Simulation summary

* Hf3SiNb2N6 (P-3m1): MACE-MPA-0 (machine-learned potential) E_f -1.17 eV atom⁻¹
* Pb2HfRuO6 (P4/mmm): hybrid DFT (HSE06) largest local magnetic moment (spin contribution) 1.152 Bohr magnetons